Calculated properties

crystal & space group & method & volume [Å³/atom] \\
\hline
nickel indium tin antimonide (Ni₆In₂SnSb) & P6̄m2 & PET-OMat-S (machine-learned potential) & 15.8 \\